Computed values

formula  symmetry  theory  result
tetragonal Sr2Au4AlSn3  P-4m2  DFT-r2SCAN  heat of formation -0.6 eV per atom
orthorhombic ZnNiSnO(PO4)2  Pnma  r2SCAN+U  cell volume per atom 12 Å³/atom
rhombohedral Bi2CoTiO6  R3  r2SCAN+U  mean Co spin moment together with the spin it induces in its surroundings 3 μ_B
tetragonal Na2MgGeSe4  I-42m  r2SCAN with spin–orbit coupling  valence-band split-off energy 0.22 eV; valence-band spin splitting Δv 0.00 meV; conduction-band spin splitting 0.00 meV